## Sn3Cd2Pb3S8 in #8
r2SCAN results
remark: doubtful: it includes the strain energy of another functional's geometry
ΔE_f: -0.6 eV/atom

## ordered Zn0.5Cd0.5S0.5Se0.25Te0.25 in #38
PET-OMat-S (machine-learned potential) results
ΔE_f: -0.6 eV/atom

## In2Sc6CN in #123
PBEsol results
ΔE_f: -1.0 eV/atom

## AgCu2AsTe4 in I-42m
PBEsol results
ΔE_f: 0.0 eV/atom

## stannite-type SnZnCu2Se4
LDA results
remark: doubtful: it includes the strain energy of another functional's geometry
ΔE_f: -0.3 eV/atom
observed: SnZnCu2Se4 (I-4): formation enthalpy = -391.91 kJ/mol (298 K, calorimetry from elements)

## Zn5SnSe5Te in #156
PET-MAD-S 1.6 (machine-learned potential) results
ΔE_f: -0.5 eV/atom

## RhPd3La4 in #2, ordered P1 structure with 25% unlike-atom pairs
PBEsol results
ΔE_f: -0.8 eV/atom

## MgSiAsP in #5, atomic ordering with C2 symmetry
SCAN results
ΔE_f: -0.5 eV/atom

## In2CuAuO2Se2 in #115
revTPSS results
remark: doubtful: it includes the strain energy of another functional's geometry
ΔE_f: -0.6 eV/atom

## V2SrBa2O8 in #166
r2SCAN results
ΔE_f: -3.2 eV/atom

## Hg2Cd5Se7 in #160
HSE06 results
remark: doubtful: it includes the strain energy of another functional's geometry
ΔE_f: -0.6 eV/atom

## Zn2PbSeTe2 in #156
r2SCAN results
ΔE_f: -0.5 eV/atom